First-principles data

Cu2O(100) with 5.6 bridging OH per nm² (a model of copper's native oxide), reaction [C4H9S]* + HfCl4 → Cl* + [C4H9S]HfCl3 at a full inhibitor layer of butanethiol (bound by BuSH + OH* → C4H9S* + H2O; 5.6 per nm²), less one molecule per cell,, 1.43 nm² cell, gas at 10 Pa / transition-state theory on r2SCAN+rVV10 (remark: not checked against measurements; from a constrained structure, not a true saddle; the true top may be higher; with estimated vibrations) / log10 of the prefactor of the reaction from the adsorbed state in s⁻¹ (250 °C): 12.2 / log10 of the rate constant of the reaction from the adsorbed state in s⁻¹ (250 °C): -6.9